compound	symmetry	system	functional	remark	surface energy [J/m2]
Cu3P	I-43d	(110) surface	DFT-r2SCAN	perhaps lowered by a distortion	0.96
YTbSb2	P4/mmm	(110) surface	r²SCAN+rVV10	-	0.76
TcLa15O16Se4S8	Pm	(101) surface	DFT-r2SCAN	perhaps lowered by a distortion	0.76
Al2BeGeN4	I-42m	(102) surface	DFT-r2SCAN	-	2.45
Co2SiP	P21/c	(011) surface, no spin	DFT-r2SCAN	-	2.20
Al7In5S18	P1	(1-20) surface	DFT-r2SCAN	-	0.52
Mg2PtGa	Fm-3m	(100) surface	DFT-r2SCAN	-	0.87
SrCa4O6	I4/mmm	(001) surface	DFT-r2SCAN	-	0.38
Al2O2CN2	Cmc21	(110) surface	r²SCAN+rVV10	-	0.74
Fe5Ti3Ge2	R-3m	(11-20) surface, NM calculation	DFT-r2SCAN	-	2.75
Ni3Sc	P-4m2	(201) surface	DFT-r2SCAN	-	2.16
TiZn4Mg11S16	P1	(-111) surface	DFT-r2SCAN	-	0.62